First-principles data

[PBEsol on r2SCAN+rVV10 geometries] perovskite-type SrHfO3 in which tantalum replaces 1 of the hafnium atoms and nitrogen replaces 1 of the oxygen atoms in 8 formula units, stress-free P1 cell, most stable ordering found, pseudocubic frame with a ≤ b ≤ c (remark: not checked against measurements): mean Z*_aa(Sr) = 2.48 e, mean strontium dynamical effective charge along the b axis = 2.54 e, average Born effective charge of Sr along the c axis = 2.52 e, mean Z*_aa(Hf) = 5.81 e, mean hafnium dynamical effective charge along the b axis = 5.78 e, average Born effective charge of Hf along the c axis = 5.89 e
[LAK on r2SCAN geometries] In-Ga-Zn oxide (amorphous, 10:1:1 metal atomic ratio), Ga atom (bonded to 6 O; 3.65 Å from the defect) at an O vacancy (charge 0; the missing O was bonded to 4 In; nearest metals In at 1.7 Å, In at 2.3 Å, In at 2.6 Å, In at 2.7 Å and Ga at 3.4 Å) (remark: such values missed their lab check; a learned potential made the glass; it may ionize in a larger cell): C_Q (e²qQ/h) of ⁷¹Ga = -10.7 MHz
[r2SCAN + T-matrix and Boltzmann transport] 4H-SiC (P63mc, hexagonal), substitutional Pb on the Si site (PbSi), 4H, Si(h) site, neutral defect, directionally averaged (remark: this method missed its lab check; rough, as it's largely extrapolated to long waves): lattice thermal conductivity (LTC) with 1 × 10^21 defects/cm^3 at T = 300 K = 38.2 W/mK
[r2SCAN+rVV10] Ir(111), with a quarter layer of O in fcc hollows (2×2), surface Ir atom (bonded to O and 9 Ir, and to C and Co of the adsorbate; 1.1 Å below the adsorbate-free surface's top heavy atom) beside reacted CoCp(CO)2 (split into C6H5CoO (on Ir) and CO (on Ir)), coverage 0.98 per nm² (remark: other products may be lower): bond length d(Ir-O) = 2.06 angstrom, Ir-Ir bond length (min) = 2.64 angstrom, max. Ir-Ir bond distance = 2.84 angstrom, Ir–C bond length to the adsorbate = 2.20 angstrom, Ir–Co bond length to the adsorbate = 2.52 angstrom
[PBEsol + Boltzmann transport with electron-phonon scattering] 4H-Ag (P63/mmc): a-axis phonon-limited resistivity at 295 K = 1.83 micro-ohm cm, electron-phonon resistivity at 295 K along [001] = 1.74 micro-ohm cm, phonon-limited electrical resistivity at 295 K from the direction-averaged conductivity = 1.80 micro-ohm cm, electron mean free path λ at 295 K, from the ρλ product and the phonon-limited resistivity = 47.4 nm
[transition-state theory on r2SCAN+rVV10] amorphous Si-O-C network in which 9% of the atoms are C and none are H (model stoichiometry Si42C10O64), reaction Si-O + H2O → Si-OH + H-O of one molecule with one Si-O bond, one bond chosen as representative, 1.61 Å long, coordination 4 O at the attacked Si and 2 Si at the leaving O, angle at that O 129° (remark: not checked against measurements; the glass is a bond-switching model; the attacked bond doesn't fully break; no tunnelling or back reaction): base-10 logarithm of the ZPE-inclusive rate prefactor in s⁻¹ at 25 °C = 12.7, intrinsic rate constant at 400 °C with the molecule in place at the bond (log10 of the value in s⁻¹) = -1.4, log10 of the rate in s⁻¹, normalized per bond, at the equilibrium gas loading for 1 bar and 400 °C = -4.6, base-10 logarithm of the ZPE-inclusive rate prefactor in s⁻¹ at 400 °C = 11.7, intrinsic rate constant at 900 °C with the molecule in place at the bond (log10 of the value in s⁻¹) = 3.8, log10 of the rate in s⁻¹, normalized per bond, at the equilibrium gas loading for 1 bar and 900 °C = -0.3
[PBE0-D3(BJ)] gas-phase reaction TaF2Cl3 → TaF2Cl2 + Cl: bond dissociation energy at 298 K (as an enthalpy) = 386.6 kJ/mol, ΔS of reaction at T = 298 K and p = 1 bar = 152 J/(mol K)
[rev-vdW-DF2//r2SCAN+rVV10] bare W(110) slab, reaction WCl5 → WCl4* + Cl* at a full inhibitor layer of (dimethylamino)trimethylsilane (bound by SiMe3(NMe2) → SiC5H14N* + ½ H2; 2.0 per nm²), 1.48 nm² supercell (remark: not checked against measurements; other bonds change too; the inhibitors move aside, over an unknown barrier): adsorbed-product state energy with respect to the isolated reactants = -4.70 eV